{"formula": "hexagonal WPt3", "sg": "P63/mmc, hexagonal", "xc": "r2SCAN+rVV10", "remark": "doubtful", "average DOS within approximately ±0.2 eV of the Fermi level [states/eV per atom]": 0.546}